Computed values

## La4AgZn3 [P4/mmm, #123], Mg_Ag center, 1 out of 4
r2SCAN results
a: 3.784 Å
cell length c: 15.00 Å
mean dopant-site bond length (CN = 8): 3.434 Å
change in average atomic volume: 0.170 %

## Pt7Ge [Fm-3m], neutral Pt vacancy (next to 12 Pt), 32-atom cell
LDA results
electronic density of states near the Fermi level (within about 0.4 eV): 0.980 states/eV per atom

## MgPbS2 (11-20) surface [R-3m, #166], film 3.9 angstroms in thickness
r2SCAN results
ionization potential (IP): 5.59 eV

## MoCo8 [I4/mmm, #139]
rev-vdW-DF2 results
remark: doubtful: it includes the strain energy of another functional's geometry
formation energy: 0.04 eV/atom

## CdSiP2 [I-42d], N substituting for P, 1 in 16
HSE12 results
calculated maximum gap around the Fermi energy: 2.050 eV
calculated energy of the lowest unoccupied state relative to the highest occupied state: 2.050 eV
experimental value: undoped CdSiP2 (chalcopyrite, I-42d): band gap 2.2 eV (0 K)

## Ta5VCr2 [I4/mmm]
HSE06 results
cell volume per atom: 15.9 Å³/atom

## BaCa2Au2 [Cmc21, #36]
PET-MAD-S 1.6 (machine-learned potential) results
isotropic shear modulus μ (Hill approximation): 11.23 GPa
Young's modulus (Voigt–Reuss–Hill average): 30.44 GPa
polycrystalline Poisson's ratio ν (Hill average): 0.356
polycrystalline longitudinal sound velocity: 2.781 km/s
v_t (polycrystal): 1.316 km/s
Debye temperature from elastic wave velocities: 139.8 K

## W2Mo3AlN6 [P3m1], neutral W vacancy (site 2 of 2), 48-atom cell, from the pure elements
r²SCAN-L results
remark: doubtful: it includes the strain energy of another functional's geometry
E_form: 1.37 eV

## Pt6Pd2B [Fm-3m, #225], Cu_Pt center, 1 out of 24
r2SCAN results
ΔE_sub: -0.32 eV

## TiNiAl5 [R3m, #160], Ta_Ti center, 1 out of 4
PBEsol results
ΔE_sub: 0.23 eV

## CdZn2Te3 (0 1 0) surface [Imm2, #44], film 19.7 angstroms in thickness
HISS results
ionization potential (IP): 5.97 eV

## behoite (BeH2O2), As_O center (site 2 of 2), 1 out of 16
HSE06 results
remark: doubtful: the result may have an error that comes from the set-up or the analysis
largest single-site spin moment (m_max): 0.094 Bohr magnetons

## CsY2Br7 [Cmmm]
PBEsol results
bulk modulus: 28 GPa

## UAl4 (uranium tetraaluminide) [Imma, #74], (1 0 0) face, film 6.5 angstroms in thickness
PBEsol results
remark: not the ground state
surface formation energy: 1.46 J/m^2

## NbWGe2Si2 [P4mm, #99]
MS-B86bl results
electronic density of states near the Fermi level (within about 0.4 eV): 0.264 states/eV per atom

## ordered Sc0.5In0.5N [Pmma, #51], As_N center (next to 5 In and 1 Sc), 1 out of 16
r²SCAN+rVV10 results
ΔE_sub: 3.44 eV